A N–N defect pair (N$_{O}$–N$_{O}$) in alpha-quartz germanium dioxide (charge +1, spin 1/2, about C1 symmetry, nucleus: Ge with 3 O at 1.72 to 1.74 Å and 1 N at 1.95 Å, 1.95 Å from the atom with the most spin) was studied in HSE06, where its ⁷³Ge NQCC (eQV_zz/h) equals -47.4 MHz, its quadrupolar asymmetry parameter η$_Q$ equals 0.56, its net unpaired spin inside the atomic Voronoi polyhedron equals 0.000 electrons, its local s-channel spin population (PAW-sphere projection) equals -0.003 electrons, its l = 1 component of the spin population in the atom's PAW sphere equals -0.006 electrons and its integrated d spin density inside the atomic PAW sphere equals 0.003 electrons.